compound & space group & system & method & remark & result \\
\hline
added Ag atom in a-Ta$_2$O$_5$ & - & q = +2 e, Fermi level in mid-gap, arithmetic mean over the global-minimum sites of the cells & r2SCAN meta-GGA & not checked against measurements; a learned potential made the glass & solution energy relative to bulk Ag 1.51 eV; E$_{sol}$ vs. isolated Ag atom -1.37 eV \\
amorphous Nb2O5 & - & one triplet O2 molecule, at one cell's lowest site, centred 2.87 Å from the nearest atom of the undisturbed glass, closest contact O to O 2.92 Å & rev-vdW-DF2 on r2SCAN+rVV10 geometries & not checked against measurements; a learned potential made the glass; the search can miss sites where the gas takes an electron or reacts & gas insertion energy E$_{ins}$ (w.r.t. the free gas, negative for binding) -0.21 eV \\
CoSi2 & Fm-3m & Cd on Si's site & PBEsol on r2SCAN geometries & not checked against measurements & dissolution energy of Cd with elemental bulk Cd and Si as reference states 2.67 eV \\
amorphous Al3O3N & - & one N2 molecule, at one cell's lowest site, centred 1.58 Å from the nearest atom of the undisturbed glass, closest contact N to Al 2.13 Å & r2SCAN+rVV10 & not checked against measurements; a learned potential made the glass; bonds of the glass change; for the intact gas, which may also react with the glass & gas insertion energy E$_{ins}$ (w.r.t. the free gas, negative for binding) 1.62 eV; ZPE term in the dissolution energy 0.08 eV \\